Formula & Symmetry & Functional & Result \\
\hline
C15H16INO3 & P21 & r2SCAN+rVV10 & occupation n_2p per C atom 2.8; occupied C 2p band centre relative to the VBM -4.47 eV; occupation n_1s per H atom 0.7; occupied H 1s band centre relative to the VBM -5.00 eV; occupation n_2p per O atom 4.5; occupied O 2p band centre relative to the VBM -3.51 eV \\
monoclinic PuTlCl$_5$ & C2/c, #15 & r2SCAN+U & occupation n_6s per Tl atom 2.0; occupied Tl 6s band centre relative to the VBM -2.69 eV; occupation n_6p per Tl atom 0.6; occupation n_6d per Pu atom 2.2; occupation n_5f per Pu atom 4.8; occupied Pu 5f band centre relative to the VBM -1.73 eV \\